Simulation summary

Si(111) with one Si-H bond per outermost atom, of which 0.9 per nm² are converted to Si-Cl, recoil ejection of SiCl from the surface, single 9.622 eV recoil event, entire SiCl fragment knocked perpendicularly away from the surface, initially held by 3 Si–Si bonds with its Si atom 2.09 Å lower than the highest atom, lateral cell area 1.15 nm², 0 K; r²SCAN molecular dynamics; force on SiCl at 126.26 fs (positive back toward the surface): 0.22 eV/Å